Calculated properties

interstitial-type O defect near the boundary of non-crystalline Al2O3 on non-crystalline InGaZnO4, 0.8 Å into the amorphous InGaZnO4 from interface 1, bonded to 1 O at charge +2, bonded to 1 Al + 1 Ga + 1 Zn at charge -2
functional: HSE
remark: one site in one model; the defect moves or rebonds away from this site
spin-only total magnetic moment of the supercell, charge state -2: 0.00 μ_B
d_min of the O atom (bond to Al, q = -2): 1.789 Å
net atomic charge on the O atom from IAO population analysis, charge state -2: -0.96 e

F-substituted, OH-terminated amorphous Al2O3 (rearranged, 0.9 OH nm⁻² replaced), 1.11 nm² slab cell
functional: HSE06//r2SCAN+rVV10
remark: one patch of a glass that a learned potential made
change in vacuum level on surface modification, aligned to the potential in the slab interior: 0.18 eV

MoOF3/Mo(111) adsorption system
functional: r2SCAN+rVV10//rev-vdW-DF2
remark: the same calculation in rev-vdW-DF2 missed its lab check on binding energies; some starts fell apart, so it may be short-lived
harmonic free energy of adsorption at 10 Pa and 200 °C: -4.71 eV
harmonic free energy of adsorption at 10 Pa and 300 °C: -4.40 eV
harmonic free energy of adsorption at 10 Pa and 400 °C: -4.09 eV

the gas-phase dissociation BH2(NHtBu) → BH(NHtBu) + H
functional: CCSD(T)//ωB97X-D3(BJ)
remark: not checked against measurements
bond dissociation energy D_0: 4.49 eV